DFT results

PtIn<sub>6</sub>Si<sub>2</sub>O<sub>9</sub> (No. 225), electron carriers by HSE06 + spin-orbit coupling → Seebeck coefficient S at T = 600 K and doping concentration 1e+18 cm⁻³ -559 μV/K, Seebeck coefficient S at T = 600 K and doping concentration 1e+19 cm⁻³ -362 μV/K, Seebeck coefficient S at T = 600 K and doping concentration 1e+20 cm⁻³ -177 μV/K, Seebeck coefficient S at T = 600 K and doping concentration 1e+21 cm⁻³ -53 μV/K
PtS<sub>2</sub> (No. 166), electron carriers by HSE06 + spin-orbit coupling → Seebeck coefficient S at T = 600 K and doping concentration 1e+18 cm⁻³ -670 μV/K, Seebeck coefficient S at T = 600 K and doping concentration 1e+19 cm⁻³ -472 μV/K, Seebeck coefficient S at T = 600 K and doping concentration 1e+20 cm⁻³ -282 μV/K, Seebeck coefficient S at T = 600 K and doping concentration 1e+21 cm⁻³ -139 μV/K
HoOCl (No. 129), electron carriers by DFT-HSE06 → Seebeck coefficient S at T = 600 K and doping concentration 1e+18 cm⁻³ -586 μV/K, Seebeck coefficient S at T = 600 K and doping concentration 1e+19 cm⁻³ -390 μV/K, Seebeck coefficient S at T = 600 K and doping concentration 1e+20 cm⁻³ -207 μV/K, Seebeck coefficient S at T = 600 K and doping concentration 1e+21 cm⁻³ -100 μV/K
BeCdSn<sub>2</sub>P<sub>4</sub> (No. 82), electron carriers by r2SCAN + spin-orbit coupling → Seebeck coefficient S at T = 600 K and doping concentration 1e+18 cm⁻³ -519 μV/K, Seebeck coefficient S at T = 600 K and doping concentration 1e+19 cm⁻³ -324 μV/K, Seebeck coefficient S at T = 600 K and doping concentration 1e+20 cm⁻³ -158 μV/K, Seebeck coefficient S at T = 600 K and doping concentration 1e+21 cm⁻³ -97 μV/K
ordered Mg<sub>0.5</sub>Hg<sub>0.5</sub>S (No. 156), p-type carriers by r2SCAN + spin-orbit coupling (remark: The undoped crystal's own electrons and holes change the coefficient by 10 μV/K or more up to 10¹⁸ per cm³ at 900 K, and the second set's often at heavier doping and lower temperature too. Those values hang on the gap, and on giving electrons and holes the same relaxation time. r2SCAN usually makes a gap too narrow. HSE06 gives these bands a gap of 1.72 eV) → Seebeck coefficient S at T = 600 K and doping concentration 1e+18 cm⁻³ 681 μV/K, Seebeck coefficient S at T = 600 K and doping concentration 1e+19 cm⁻³ 483 μV/K, Seebeck coefficient S at T = 600 K and doping concentration 1e+20 cm⁻³ 288 μV/K, Seebeck coefficient S at T = 600 K and doping concentration 1e+21 cm⁻³ 107 μV/K
WMo<sub>3</sub>Se<sub>4</sub>S<sub>4</sub> (No. 156), p-type carriers by r2SCAN + spin-orbit coupling (remark: The undoped crystal's own electrons and holes change the coefficient by 10 μV/K or more up to 10¹⁸ per cm³ at 600 K and up to 10¹⁹ at 900 K, and the second set's often at heavier doping and lower temperature too. Those values hang on the gap, and on giving electrons and holes the same relaxation time. r2SCAN usually makes a gap too narrow. HSE06 gives these bands a gap of 0.90 eV) → Seebeck coefficient S at T = 600 K and doping concentration 1e+18 cm⁻³ 500 μV/K, Seebeck coefficient S at T = 600 K and doping concentration 1e+19 cm⁻³ 380 μV/K, Seebeck coefficient S at T = 600 K and doping concentration 1e+20 cm⁻³ 205 μV/K, Seebeck coefficient S at T = 600 K and doping concentration 1e+21 cm⁻³ 85 μV/K
YPtAs (No. 194), p-type carriers by r2SCAN + spin-orbit coupling (remark: The undoped crystal's own electrons and holes change the coefficient by 10 μV/K or more up to 10²¹ per cm³ at 300 K, up to 10²¹ at 600 K and up to 10²¹ at 900 K, and the second set's often at heavier doping and lower temperature too. Those values, of which some even have their sign reversed, hang on the overlap, and on giving electrons and holes the same relaxation time. r2SCAN can close a real gap) → Seebeck coefficient S at T = 600 K and doping concentration 1e+18 cm⁻³ -13 μV/K, Seebeck coefficient S at T = 600 K and doping concentration 1e+19 cm⁻³ -13 μV/K, Seebeck coefficient S at T = 600 K and doping concentration 1e+20 cm⁻³ -14 μV/K, Seebeck coefficient S at T = 600 K and doping concentration 1e+21 cm⁻³ -15 μV/K
AgCdAlTe<sub>3</sub> (No. 8), electron carriers by HSE06 + spin-orbit coupling → Seebeck coefficient S at T = 600 K and doping concentration 1e+18 cm⁻³ -353 μV/K, Seebeck coefficient S at T = 600 K and doping concentration 1e+19 cm⁻³ -182 μV/K, Seebeck coefficient S at T = 600 K and doping concentration 1e+20 cm⁻³ -123 μV/K
rocksalt CsI, electron carriers by HSE06 + spin-orbit coupling → Seebeck coefficient S at T = 600 K and doping concentration 1e+18 cm⁻³ -450 μV/K, Seebeck coefficient S at T = 600 K and doping concentration 1e+19 cm⁻³ -257 μV/K, Seebeck coefficient S at T = 600 K and doping concentration 1e+20 cm⁻³ -104 μV/K
ZnInAlTe3Se (P1), electrons by HSE06 + spin-orbit coupling → Seebeck coefficient S at T = 600 K and doping concentration 1e+18 cm⁻³ -551 μV/K, Seebeck coefficient S at T = 600 K and doping concentration 1e+19 cm⁻³ -356 μV/K, Seebeck coefficient S at T = 600 K and doping concentration 1e+20 cm⁻³ -180 μV/K, Seebeck coefficient S at T = 600 K and doping concentration 1e+21 cm⁻³ -62 μV/K
Bi(SO<sub>3</sub>)F (No. 11), p-type carriers by r2SCAN + spin-orbit coupling → Seebeck coefficient S at T = 600 K and doping concentration 1e+18 cm⁻³ 745 μV/K, Seebeck coefficient S at T = 600 K and doping concentration 1e+19 cm⁻³ 546 μV/K, Seebeck coefficient S at T = 600 K and doping concentration 1e+20 cm⁻³ 348 μV/K, Seebeck coefficient S at T = 600 K and doping concentration 1e+21 cm⁻³ 155 μV/K
KTbGeS<sub>4</sub> (No. 4), p-type carriers by DFT-HSE06 → Seebeck coefficient S at T = 600 K and doping concentration 1e+18 cm⁻³ 647 μV/K, Seebeck coefficient S at T = 600 K and doping concentration 1e+19 cm⁻³ 449 μV/K, Seebeck coefficient S at T = 600 K and doping concentration 1e+20 cm⁻³ 253 μV/K, Seebeck coefficient S at T = 600 K and doping concentration 1e+21 cm⁻³ 88 μV/K